Calculated properties

rev-vdW-DF2 run on HfGeTe (P4/nmm) finished: density = 9.86 g cm⁻³, energy relative to competing phases = -38 meV/atom, density of states at the Fermi energy = 0.14 per eV per atom; vs observed: density 9.88 g/cm³ (tetragonal, X-ray density)
r²SCAN run on CaPd₂Al₂ (No. 139) finished: density = 5.38 g cm⁻³, energy relative to competing phases = 53 meV/atom, cohesive energy = 4.27 eV/atom, density of states at the Fermi energy = 0.42 per eV per atom
r2SCAN, for the best-conducting or the mean polarisation run on Li₂AgSn₂ (No. 141) finished: lowest plasmon resonance energy (max-conductivity or avg. polarization) = 12.10 eV
r2SCAN+rVV10 run on Cd₂SnSe₄ (No. 111) finished: cell volume per atom = 28.7 Å^3/atom
r2SCAN+rVV10 run on zinc phosphorus triselenide (No. 162) finished: m_h* along the heaviest direction = 1.84 m0, energy separation between the highest and second-highest valence bands at the VBM k-point = 0.80 eV, minimum energy separation to the next conduction band for states near the CBM = 1.02 eV, smallest energy separation to the next band among states near the valence band maximum = 0.55 eV, energy of the lowest opposite-spin conduction state above the conduction band minimum = 0.00 eV, magnitude of the exchange splitting of the valence band edge = 0.00 eV
HSE06 run on BaIF (Pnma) finished: calculated minimum direct band gap = 5.54 eV
r²SCAN run on disodium cyanamide (No. 12) finished: magnetic moment per atom = 0.00 μ_B/atom
constrained RPA (on PBEsol's bands without spin) run on Rb₂MnBr₄ (No. 139) finished: cRPA Hubbard U for the frontier d bands = 4.5 eV, constrained-RPA Hund's rule coupling in the frontier d manifold = 0.47 eV, U/W (cRPA, frontier d bands) = 1.99, interionic electron-transfer cost normalised to the hopping-induced spread of the orbitals = 5.45